Ta₂TiGe₂Si₄ (No. 21) by WC (remark: doubtful: it includes the strain energy of another functional's geometry) → ΔE_mix vs. C222 Ta₃Ge₂Si₄ and C222 Ti₃Ge₂Si₄ -26.12 meV atom⁻¹